| Compound | Space group | Case | Functional | Remark | Result |
|---|---|---|---|---|---|
| Al₃CuAu₂Hf₃ (101̄0) surface | P6̄2m | 5.8 Å thick film | HISS | - | computed energy gap 0.00 eV |
| BeZn17Te18 | R3m | - | HSE06 | - | length of lattice vector a 12.95 angstrom; c 21.29 angstrom |
| NbHg₂F₆ (101̄0) surface | P3̄1m | 4.3 Å thick film | HSE06 | doubtful: it includes the strain energy of another functional's geometry | γ_surf 0.21 J/m^2 |
| AlGaSc (100) surface | Pnma | 9.9 Å thick film | r2SCAN+rVV10 | - | electron work function 2.82 eV |
| ZnNb₃ | Pm3̄n | neutral vacancy on the Nb sublattice, 32-atom cell, Zn-rich growth conditions | MACE-MPA-0 (machine-learned potential) | - | defect formation energy 1.82 eV |
| Y2LuScO6 | P-6m2 | Cl substituting for O (next to 3 Lu), 1 in 18 | r2SCANh | doubtful | computed largest E_g near the Fermi energy 3.990 eV; total spin magnetic moment of the cell 0.000 Bohr magnetons; maximum site-projected spin moment 0.029 Bohr magnetons |
| SnRu₅Sc₆ | C2/m | W-for-Sc substitution (9-fold site), substitution level 1/12 | HSE06 | - | density of states within about 0.4 eV of the Fermi energy 0.302 states/eV per atom |
| Ga₅Co₂Ba (010) surface | Immm | 10.3 Å thick film | HSE06 | - | electron work function 3.67 eV |
| ordered Cd₀.₁₂₅Zn₀.₈₇₅S₀.₇₅Te₀.₂₅ | P3m1 | I-for-Te substitution (site 1 of 2), dopant: I, 25% | r2SCAN | - | length of lattice vector a 3.968 angstrom; c 26.64 angstrom; ⟨d_NN⟩ (dopant site, 4-fold coordination) 2.903 angstrom; volumetric strain based on volume per atom 1.243 % |
| RhPdZnGa | F-43m | (110) surface, 17.0 Å film | vdW-DF3-opt1 | doubtful: it includes the strain energy of another functional's geometry | γ_surf 1.47 J/m^2 |
| rock-salt ZrC | Fm-3m | Na substituting for Zr, 1 in 16 | PBEsol | - | density of states within about 0.4 eV of the Fermi energy 0.273 states/eV per atom |
| MgSc5CuNi5 | Cm | - | r2SCAN | - | volume 15.5 Å^3/atom |